First-principles data

PBEsol gives TaCo2Ga (Fm-3m) a net magnetization of 0.5 μB/atom. PBEsol predicts that tetragonal Mn3AsTe4 (#121) (remark: not the ground state) has a net magnetization of 1.7 μB/atom.